DFT results

When tetragonal Mn₅RhIr₄Pd (space group I4mm) is calculated with r²SCAN, the bulk modulus B0 is 208 GPa.

We ran r²SCAN on hexagonal ThIrIn (space group P6̄2m) and found that its bulk modulus B0 is 133 GPa.